Calculated properties

OsIn3 [P42/mnm] | DFT-r2SCAN | lattice constant a: 7.039 Å | lattice constant c: 7.361 Å | density: 9.736 g/cm³ | mean distance to the nearest neighbour: 2.675 Å | mean distance from Os to its 9 nearest neighbours: 2.782 Å
AgTi3Te6 [R-3, no. 148] | DFT-r2SCAN | computed band gap: 0.00 eV
MoMnNi14 [P4/mmm], Fe substituting for Ni (site 1 of 5), 1 in 28 | DFT-r2SCAN | substitution energy: -0.69 eV
CaLiSb [Pnma, no. 62], (001) surface plane, film thickness 4.1 Å | DFT-r2SCAN | ionization potential: 3.38 eV
Al3GaInN5 [Cm, no. 8], neutral V_{N} defect (next to 2 Al and 2 Ga), calculated in a cell of 30 atoms | DFT-PBEsol (remark: doubtful) | net spin moment of the cell: 0.476 μB | largest spin moment on one atom: 0.025 μB
MoZr2B6 [P6/mmm, no. 191] | DFT-PBEsol (remark: without LO-TO splitting) | top optical phonon: 868 cm⁻¹
SnCu2 [P4/nmm, no. 129], Cd_{Sn} defect, substitution level 1/8 | r2SCAN+SOC (remark: doubtful) | substitution energy: 0.34 eV
Zn2Cd2SeTe3 [P-4m2, no. 115], Sb_{Te} defect (next to 2 Cd and 2 Zn), substitution level 1/12 | DFT-HSE06 | computed widest gap near the Fermi level: 1.163 eV | computed gap between filled and empty levels: 0.000 eV